DFT results

A S_O-Cu_i pair in monoclinic hafnium oxide was studied in HSE06 (remark: a level of S_O–Cu_i may be missing), where its metastable transition level (5+/4+) above E_v equals 0.86 eV, its metastable transition level (5+/4+) below E_c equals 4.82 eV, its metastable transition level (4+/3+) above E_v equals 1.89 eV, its metastable transition level (4+/3+) below E_c equals 3.80 eV, its metastable triple donor level (3+/2+) above E_v equals 1.13 eV and its metastable triple donor level (3+/2+) below E_c equals 4.56 eV.